DFT results

Compound, Space group, System, Functional, Remark, Result
"HfO2 (polar orthorhombic, Pca2_1) with Sr on 3.12% of cation sites and O-site vacancies of which 1.56% of O sites are compensating and 3.12% uncompensated", -, "all stresses relaxed to zero, one SQS model Hf31SrO61, homogeneous (not domain-wall) switching with polar and spacer layers swapped", DFT-r2SCAN, not checked against measurements, "ΔEsw (switching barrier) 73.6 meV per formula unit; energy of the switched state relative to the initial state, with the dopant sites unchanged 33.8 meV per formula unit; Ps along c (ΔP/2) 46.0 μC/cm²"
In-Zn-O in the amorphous phase (In:Zn at. ratio 1:2), -, "O atom (bonded to 3 In and 1 Zn; 3.22 Å from the defect) at an O vacancy with two H 4.3 Å away (charge 0; as two H on metals; the missing O was bonded to 4 In; the metals nearest to the vacant site are In at 2.2 Å, In at 2.7 Å, In at 2.7 Å, In at 2.9 Å and Zn at 3.0 Å)", LAK on r²SCAN geometries, such values missed their lab check; a learned potential made the glass; includes a lasting rearrangement of the glass, ¹⁷O NMR quadrupolar coupling parameter C_Q 2.04 MHz
α-molybdic oxide, -, point defect W_i, DD-RSH-CAM, "a lower state may be missing; spin-orbit coupling matters here, and is left out; less sure for a partly filled d or f shell; this method missed its lab check", ε(4+/3+) − Ev 2.54 eV; Ec − ε(4+/3+) 2.12 eV; ε(3+/2+) − Ev 3.04 eV; Ec − ε(3+/2+) 1.62 eV
reaction Ir(hfac)(CO)2* + O* → Ir(hfac)(CO)* + CO2* on Ir(111) precovered with 5.0 O per nm², -, "1.61 nm² cell, hfac: hexafluoroacetylacetonate", RPBE//rev-vdW-DF2, "the barrier may be far too high, as the path may not begin at the reactant's lowest pose; the barrier may be too low, as DFT didn't follow the whole path; DFT didn't follow the whole path", energy barrier measured from the isolated adsorbed reactants 2.01 eV
Ga-Zn-O in the amorphous phase (Ga:Zn at. ratio 1:2), -, "O atom (bonded to 2 Ga and 2 Zn; 3.64 Å from the defect) at interstitial H (charge -1; as a hydroxyl; nearest metals Zn at 2.4 Å, Zn at 2.5 Å, Zn at 2.6 Å, Zn at 2.6 Å and Ga at 3.2 Å)", DFT-r2SCAN, "such values missed their lab check; a learned potential made the glass; metals trap two of the electrons, and in HSE06 such forms are almost never as stable as charge +1; includes a lasting rearrangement of the glass", ¹⁷O NMR quadrupolar coupling parameter C_Q 3.20 MHz; electric-field-gradient (EFG) asymmetry η 0.53
Cu2O (dicopper oxide), #224, "Cl_O-V_Cu, charge 0, atom: Cl with 3 Cu at 2.15 Å, part of the defect", DFT-r2SCAN, -, ground-state q_Bader(Cl) -0.51 e
wurtzite ZnO, P63mc, "In on Zn's site next to a vacancy of O, in its lowest form at each charge", DFT-r2SCAN, not checked against measurements, "lowest of the three principal elastic dipole components, charge +1, Fermi level pinned to the VBM (positive = lattice dilation) 2.0 eV; middle eigenvalue of the elastic dipole tensor, charge state +1, EF at the valence band maximum (positive for lattice expansion) 2.8 eV; largest principal value of the elastic dipole tensor in charge state +1 with the Fermi level at the VBM (positive for lattice expansion) 3.0 eV"
H/Si(111) (initially one H atop each surface Si) with 5.2 × 10¹⁴ cm⁻² of the H replaced by I, -, "recoil ejection of SiI from the surface, one run with SiI recoiling as a unit at an initial 29.17 eV along the outward normal, bound to the surface by 3 Si–Si bonds, its Si starting 2.45 Å below the uppermost atom, 1.15 nm² supercell at 0 K", r²SCAN molecular dynamics, -, ejection angle from the surface normal as the Si clears the surface 1 °; parallel kinetic energy E∥ of Si on clearing the surface 0.00 eV; substrate kinetic energy as the silicon atom escapes from the surface 1.23 eV; max. displacement in the slab as the Si gets clear 0.29 Å
zinc-blende GaAs, F-43m, "Ga on As's site next to Te on As's site, charge 0, spin 1/2, about Cs symmetry, nucleus: As with 4 Ga at 2.45 to 2.46 Å, 4.1 Å from the atom with the most spin, mean of 2 alike", DFT-HSE06, -, arsenic-75 quadrupolar coupling constant CQ 10.8 MHz; EFG asymmetry (Vxx − Vyy)/Vzz 0.52; atomic spin population (Voronoi partitioning) 0.038 electrons; net s-electron spin within the atom's projector augmented-wave sphere 0.002 electrons; PAW-sphere p spin population of the atom 0.018 electrons; d-projected spin magnetization within the atom's PAW sphere 0.001 electrons
the reaction Ru(hfac)2(CO)2* → Ru(hfac)2(CO)* + CO* on Ru(0001) precovered with 3.8 CO per nm², -, "1.59 nm² cell, hfac: hexafluoroacetylacetonate", rev-vdW-DF2, -, "breaking Ru-C bond distance at the TS 2.48 Å; magnitude of the imaginary vibrational wavenumber at the saddle point, slab kept rigid 82 cm⁻¹; net charge on the adsorbate at the saddle point (Bader partitioning) -1.46 e; zero-point energy correction to the forward activation energy 0.00 eV"
ordered Hf0.5Zr0.5O2, #7, "point defect Mn_Hf, polar orthorhombic phase, Hf and Zr in alternate (001) planes, charge 0, spin 3/2, about C1 symmetry, nucleus: O with 1 Mn at 2.05 Å, 2 Zr at 2.15 to 2.41 Å and 1 Hf at 2.29 Å, 2.05 Å from the atom with the most spin", r²SCAN on HSE06 geometries, -, electric quadrupole interaction constant eQV_zz/h of O-17 -3.07 MHz; atomic spin population (Voronoi partitioning) -0.008 electrons
H_i near the a-HfO2/a-SiO2 interface, -, "host a-HfO2, depth from interface 1: 1.8 Å, bonded neighbors: 1 O at q = +1, 2 Hf at q = -1", HISS, "one site in one model; the H stays a proton, with its electrons on the stack's own atoms; not converged with the cell's size; its depth differs with its charge; the same calculation in HSE06 missed its lab check", U_eff = E(q+1) + E(q−1) − 2E(q) at q = 0 -2.01 eV